Calculated properties

ordered Mo0.5W0.5S1.75Te0.25 [P3m1] was studied in GFN1-xTB (tight binding) (remark: doubtful), where its electron effective mass equals 0.59 m₀.

Within HSEsol, CI3F3Ge [C2/m] is found to have a calculated energy band gap of 2.58 eV.